Simulation summary

When Re2C in #194 is calculated with revPBE, the mean atomic volume is 12 Å³/atom.
We ran r2SCAN-L on Hg3Bi2S2Cl8 in #12 and found that its formation energy from the elements is -0.9 eV atom⁻¹.